Calculated properties

According to r2SCAN meta-GGA, an In atom (bonded to 6 O; 3.32 Å from the defect) at interstitial H (charge -1; as a hydroxyl; nearest metals Zn at 2.5 Å, In at 2.6 Å, In at 2.6 Å, In at 3.0 Å and In at 3.3 Å) in amorphous In-Ga-Zn oxide (In:Ga:Zn = 10:1:1) (remark: not checked against measurements; a learned potential made the glass; it may ionize in a larger cell; metals trap two of the electrons, and in HSE06 such forms are almost never as stable as charge +1; without the cell's charged background, about 0.2 eV higher per unit of positive charge; with the core hole its sign may differ) has an In 1s binding energy shift in the initial-state approximation, relative to the In mean in the pristine film of 0.03 eV and an initial-state ΔBE(In 1s) vs. the same atom without the defect of 0.09 eV.
According to r2SCAN on r2SCAN+rVV10 geometries, a surface O atom (bonded to Ga and In, and to Cl of the adsorbate; 0.1 Å above the adsorbate-free surface's top heavy atom) beside reacted ClF3 (split into ClF2 (on In and O) and F (on Zn)) on bare, unpassivated amorphous InGaZnO$_{4}$ (surface concentration Γ = 0.86 nm⁻²) (remark: one small patch, and a learned potential made the glass; other products may be lower) has an initial-state Bader charge of O (no core hole) of -0.87 e.
According to r2SCAN meta-GGA, a Zn atom (bonded to 4 O; 2.60 Å from the defect) at interstitial H (charge -1; as a hydroxyl; nearest metals In at 2.4 Å, Zn at 2.6 Å, In at 2.8 Å, In at 2.8 Å and In at 3.1 Å) in In-Ga-Zn oxide (amorphous, 4:1:1 metal atomic ratio) (remark: not checked against measurements; a learned potential made the glass; metals trap two of the electrons, and in HSE06 such forms are almost never as stable as charge +1; includes a lasting rearrangement of the glass; without the cell's charged background, about 0.2 eV higher per unit of positive charge; with the core hole its sign may differ) has a Zn 1s binding energy shift in the initial-state approximation, relative to the Zn mean in the pristine film of -0.16 eV and an initial-state ΔBE(Zn 1s) vs. the same atom without the defect of -0.13 eV.
According to PBEsol on r2SCAN geometries, dissolved Ge in NiSi in Pnma (rich conditions defined by equilibrium with the elemental solids or by vacancy formation energies falling to zero, other intermetallic or compound phases disregarded) (remark: not checked against measurements) has a Ni-rich equilibrium activation enthalpy of interstitial diffusion, with its most stable site as the zero of energy of 5.43 eV and a Si-rich equilibrium activation enthalpy of interstitial diffusion, with its most stable site as the zero of energy of 4.25 eV.
At the PBE0-D3(BJ)//ωB97X-D3(BJ) level, the ion-pair process e⁻ + LaCl$_{3}$(OH$_{2}$) → [LaCl$_{3}$]⁻ + [H$_{2}$O]⁺ + e⁻ (gas phase) (remark: not checked against measurements) shows a thermodynamic energy threshold E$_{thr}$ at 0 K of 11.91 eV.
At the DD-PBE0 on HSE06 geometries level, a lattice vacancy next to a substitutional S atom in diamond cubic Si in Fd$\bar{3}$m (charge -1, spin 1/2, about Cs symmetry, nucleus: Si with 4 Si at 2.36 to 2.37 Å, 4.06 Å from the atom with the most spin, mean of 2 alike) (remark: sensitive to the k-mesh) shows a N↑ − N↓ in the atom's Voronoi cell of 0.019 electrons.
According to r2SCAN+rVV10//rev-vdW-DF2, the reaction Ru(EtCp)(dmpd)* → Ru(EtCp)* + dmpd* on Ru(0001) precovered with 0.6 (EtCp) per nm² (1.59 nm² cell, dmpd: 2,4-dimethylpentadienyl) (remark: the same calculation in rev-vdW-DF2 missed its lab check on clean surfaces' barriers; any barrier to entering the layer is left out; only an estimate, as no saddle converged) has an apparent activation energy relative to the gas-phase reactant of -0.75 eV.
At the B2GP-PLYP-D3(BJ)//ωB97X-D3(BJ) level, the gas-phase dissociative electron attachment e⁻ + NEt2 → CH3CH2NCH2 + CH3⁻ (parent molecule: diethylaminyl radical) (remark: not checked against measurements) shows a thermodynamic energy threshold E$_{thr}$ at 0 K of 0.98 eV.
At the rev-vdW-DF2 level, atomic H adsorbed on TiN(111), with a full layer of NH in the places of the next N (at an adsorbate coverage of 1.08 per square nanometre) (remark: not checked against measurements; an idealized termination) shows an adsorption energy E$_{ads}$ (negative = exothermic) of -2.25 eV and an adsorption energy referenced to half a gas-phase H$_{2}$ molecule of 0.18 eV.
According to r2SCAN on PBEsol geometries, non-crystalline TiSi$_{2}$ (quenched from the melt) (remark: a learned potential made the glass) has an approx. PDOS_Ti(E$_{F}$)/ΣPDOS(E$_{F}$) of 82 % and an approx. PDOS_Si(E$_{F}$)/ΣPDOS(E$_{F}$) of 18 %.
At the DFT-LDA level, polar orthorhombic (Pca21) HfO2 with Ta on 3.12% of the cation sites and N on 1.56% of the anion sites (stress-free, one quasi-random Hf31TaO63N cell) (remark: not checked against measurements) shows a Hill-averaged bulk modulus of 240 GPa and a Hill shear modulus, G$_{H}$ of 121 GPa.
According to transition-state theory on PBE0-D3(BJ) with Lindemann falloff, the gas-phase reaction Rh(EtCp)(cod) → RhH(cod) + cyclo[C(CHCH3)CHCHCHCH] (cod: 1,5-cyclooctadiene) (remark: the same calculation in ωB97M-V missed its lab check on main-group rates) has a log10(k$_{uni}$/s⁻¹) at 300 °C, 100 Pa N$_{2}$ buffer gas of -16.0.
At the rev-vdW-DF2 level, the reaction Mo(C6H6)2* → Mo(cyclo[CCHCHCHCHCH])(C6H6)* + H* on Mo(110) precovered with 1.7 C6H6 per nm² (1.75 nm² cell) (remark: this method missed its lab check on clean surfaces' barriers) shows a transition-state energy relative to the adsorbed reactant of 0.71 eV and a coverage-induced shift of the transition-state energy from its clean-surface value, both relative to the gas phase of 0.54 eV.
According to CCSD(T)//ωB97X-D3(BJ), the gas-phase DEA reaction GeCl$_{3}$(OH) + e⁻ → GeCl$_{2}$(OH)⁻ + Cl (remark: not checked against measurements) has a thermodynamic energy threshold E$_{thr}$ at 0 K of 0.40 eV.
According to r2SCAN+rVV10, the reaction [C2H3O2]* + Mo(MeCp)(CO)2(NO) → [C2H3O2]Mo(MeCp)(CO)(NO)* + CO (Mo(MeCp)(CO)2(NO) = dicarbonyl(methylcyclopentadienyl)(nitrosyl)molybdenum) at a full inhibitor layer of acetic acid (bound by AcOH + NH2* → C2H3O2* + NH3; 4.3 per nm²) on non-crystalline Si$_{3}$N$_{4}$ with 4.3 surface NH$_{2}$ and 4.3 surface NH per square nanometer (simulation cell cross-section 1.16 nm²) (remark: not checked against measurements; an unconfirmed saddle; its edge-sharing tetrahedra may be unusually reactive; one patch of a glass that a learned potential made; the slab has a lower form) has an energy of the transition state with respect to the separated reactants of 1.10 eV and an activation barrier from the adsorbed state of 1.99 eV.
At the RPBE//rev-vdW-DF2 level, H atom transfer from adsorbed AlH(CH$_{3}$)Br to the Al-terminated Al$_{3}$Ta(110) surface, leaving Al(CH$_{3}$)Br* (remark: the top lies below the separated reactants or products) shows a transition-state energy relative to the adsorbed reactant of 0.45 eV and an apparent activation energy relative to the gas-phase reactant of -0.91 eV.
According to HSE06 on r2SCAN geometries, Sn on C's site at the perfect 60° dislocation in C in Fd$\bar{3}$m (Burgers vector 1/2⟨110⟩, line along ⟨110⟩, glide plane (111), core structure: glide set, with a 5/7 ring and its core atoms paired along the line, one defect per 10.1 Å of line) (remark: the same calculation in r2SCAN missed its lab check in Si) has a binding energy to the dislocation (positive = attractive) at a Fermi level 0.05 eV above the VBM of 7.76 eV and a binding energy to the dislocation (positive = attractive) at a Fermi level 4.3 eV above the VBM of 9.22 eV.
At the harmonic transition-state theory on RPBE//rev-vdW-DF2 level, the surface reaction SiH$_{4}$(ad) → SiH$_{3}$(ad) + H(ad) on the Si termination of tetragonal MoSi$_{2}$(112) in the presence of preadsorbed Si (16.9 atoms per nm²) (cell cross-section 1.24 nm^2) (remark: the surface itself rearranges; the layer rearranges into a lower form than its reference; the layer has a lower arrangement that the search missed; counts from the reactant's rearranged layer) shows a log10 of the reverse rate constant in s⁻¹ at 300 °C, per site at unit coverages of -3.5.
At the PBE0-D3(BJ)//ωB97X-D3(BJ) level, the gas-phase ion-pair formation e⁻ + SiH2(NHtBu)2 → SiH2(NHtBu)⁻ + NHtBu⁺ (rearranged) + e⁻ (remark: not checked against measurements) shows a thermodynamic energy threshold E$_{thr}$ at 0 K of 8.04 eV.
At the transition-state theory on optB88-vdW//r2SCAN+rVV10 level, tricarbonyl(1,3-cyclohexadiene)ruthenium adsorbed on Cu$_{2}$O(100) with bridging OH at an areal density of 5.6/nm², standing in for copper's native oxide (1.43 nm² supercell, gas pressure 10 Pa) (remark: not checked against measurements) shows a log₁₀ of the equilibrium fractional surface coverage of the undissociated molecule at 250 °C, reactions excluded of -6.8.
At the ωB97M-V/C-PCM//B3LYP-D4 level, Si–O bond cleavage in Si(OSiH$_{3}$)(OH)F-OSiH$_{3}$ (a cluster model of SiO$_{2}$) by HF together with H$_{3}$O⁺ in aqueous solution (microsolvated by 3 additional H2O, c(preassociated etchant) = 1 mol/L, associative path) (remark: this method missed its lab check) shows a relative Gibbs energy of the pre-reactive complex (25 °C, separated reactants as zero) of 38.7 kJ/mol, a Gibbs free energy difference ΔG at 25 °C of transition state 1 (Si-F formation accompanied by H transfer) with respect to the sum of the isolated reactants of 69.6 kJ/mol, a Gibbs free energy of the first intermediate (adduct) relative to the separated reactants at 25 °C of 50.9 kJ/mol, a ΔG(separated reactants → TS2) at 25 °C (H transfer) of 47.3 kJ/mol, a relative Gibbs energy of the adduct INT2 (25 °C, separated reactants as zero) of 33.9 kJ/mol and a relative Gibbs energy of TS3 (Si-O scission, 25 °C, separated reactants = 0) of 42.2 kJ/mol.
At the r2SCAN-D4//ωB97X-D3(BJ) level, the gas-phase dissociative ionization e⁻ + AlH3(NMe3) → AlH2(NMe3)⁺ + H + 2 e⁻ (remark: not checked against measurements) shows a thermodynamic energy threshold E$_{thr}$ at 0 K of 8.96 eV.
At the optB88-vdW//r2SCAN+rVV10 level, the reaction [C5H7O2]* + HfCp2Me2 → Me* + [C5H7O2]Hf(C5H5)2Me* (HfCp2Me2 = bis(cyclopentadienyl)dimethylhafnium) at a full inhibitor layer of acetylacetone (enol) (bound by Hacac + OH* → C5H7O2* + H2O; 3.3 per nm²) on amorphous HfO$_{2}$ with 6.7×10¹⁴ OH/cm² (simulation cell cross-section 1.19 nm²) (remark: not checked against measurements; a product has no bond to the surface, and might desorb; one patch of a glass that a learned potential made) shows an E(adsorbed products) − E(separated reactants) of -0.30 eV.
According to r2SCAN+rVV10//rev-vdW-DF2, breakdown of BH$_{2}$OH already adsorbed on tungsten (110) into BH$_{2}$* and OH* (remark: not checked against measurements) has a ΔE of reaction with adsorbates at infinite separation of -0.33 eV.
At the HSE06 + Boltzmann transport with a constant mean free path level, Zr$_{5}$Sn$_{3}$C in P6$_{3}$/mcm (geometry optimized at the r²SCAN level) (remark: the same calculation in r2SCAN missed its lab check; so anisotropic that a polycrystal's value can lie far from the mean) shows an initial slope dρ_H/dB of the ordinary Hall resistivity for B ∥ a at 295 K (negative if electron-like) of -1.83 ×10⁻¹⁰ m³/C, a R$_{H}$ (ordinary, B → 0, B ∥ c, T = 295 K, negative if electron-like) of -8.39 ×10⁻¹⁰ m³/C and an ordinary R$_{H}$ at 295 K (low-field limit, directional average, negative if electron-like) of -4.01 ×10⁻¹⁰ m³/C.
According to HSE06 (relaxed in HSE06), O_i in a-In-Ga-Zn-O (In:Ga:Zn = 1:1:4) (at a site where it rests at charge 0 as a peroxide ion, with O bonded to Zn at 2.09 Å, Zn at 2.48 Å, In at 2.58 Å, and O bonded to Zn at 2.07 Å, In at 2.20 Å, In at 2.23 Å, Fermi level at the conduction band minimum, against ½O2) (remark: a learned potential made the glass; not checked against measurements, and a related check on crystals missed; one site in one model) has an E$_{form}$, charge state 0 of 1.20 eV, an E$_{form}$, charge state -1 of 0.30 eV and an E$_{form}$, charge state -2 of -0.80 eV.
At the transition-state theory on rev-vdW-DF2//r2SCAN+rVV10 level, MoOCl4 adsorbed on amorphous Al2O3 with 7.2 F per nm² (1.11 nm² cell) (remark: not checked against measurements; includes a rearrangement of the surface; one patch of a glass that a learned potential made; the slab has a lower form) shows an activation energy of non-dissociative desorption at 250 °C (Arrhenius) of 0.96 eV, a log10 of the rate coefficient for molecular desorption in s⁻¹ at 150 °C of 5.8, a log10 of the rate coefficient for molecular desorption in s⁻¹ at 250 °C of 8.0, a log10 of the rate coefficient for molecular desorption in s⁻¹ at 350 °C of 9.4 and a log10 of the rate coefficient for molecular desorption in s⁻¹ at 450 °C of 10.5.
According to transition-state theory with Eckart tunneling on ωB97M-V//ωB97X-D3(BJ), the gas-phase reaction CH3CH2SH + Si(O)(OSiH3)3 → CH2CH2SH + Si(OH)(OSiH3)3 (second reactant: a molecular model of a non-bridging oxygen, which is an Si-O radical; surface modeled: silica) (remark: not checked against measurements; overstated, as the saddle lies below the reactants) has a log10 of the bimolecular rate constant in cm³/(molecule·s) at 100 °C (high-pressure limit) of -15.1, a log10 of the bimolecular rate constant in cm³/(molecule·s) at 200 °C (high-pressure limit) of -15.5, a log10 of the bimolecular rate constant in cm³/(molecule·s) at 300 °C (high-pressure limit) of -15.7 and a log10 of the bimolecular rate constant in cm³/(molecule·s) at 400 °C (high-pressure limit) of -15.8.
According to optB88-vdW//rev-vdW-DF2, the reaction Al(CH3CH(CH2)CH3)(N(CH3)2)* → Al(CH3CH(CH2)CH3)* + N(CH3)2* on Al/Sc-terminated Al3Sc(111) (remark: the same calculation in rev-vdW-DF2 missed its lab check) has a transition-state energy relative to the adsorbed reactant of 0.73 eV.
At the r2SCAN meta-GGA level, a free-standing 1.3 nm thick (100) film of TiSi in Pnma (atomic layers: 16, termination: Ti on Si (both surfaces), as-cut outer layer spacing: 0.86 Å, temperature: 300 K, current direction: [010], projection: atomic spheres) (remark: very sensitive to the Fermi level) shows a ballistic conductance projected onto layer 1 from the top (Ti), normalised to the total of 16.9 %, a ballistic conductance projected onto layer 2 from the top (Si), normalised to the total of 0.8 %, a ballistic conductance projected onto layer 3 from the top (Si), normalised to the total of 0.8 %, a ballistic conductance projected onto layer 4 from the top (Ti), normalised to the total of 10.7 %, a ballistic conductance projected onto layer 5 from the top (Ti), normalised to the total of 9.4 % and a ballistic conductance projected onto layer 6 from the top (Si), normalised to the total of 0.5 %.
At the a collision-limit estimate on ωB97M(2)//PBE0-D3(BJ) with Lindemann falloff level, the gas-phase reaction CH3NHCN → CH3NCN + H (remark: not checked against measurements) shows a log10 of an upper bound on the rate constant in s⁻¹ at 300 °C, in 100 Pa of N$_{2}$ of -18.6.
According to r2SCAN+rVV10 with HSE06 band edges, a substitutional Si impurity at the Zn site in ZnTe in F$\bar{4}$3m (chemical potentials referenced to the elemental phases) (remark: not checked against measurements) has a defect formation energy with E$_{F}$ halfway between the VBM and CBM of 2.78 eV and a lowest-formation-energy charge state at midgap of 0.00 e.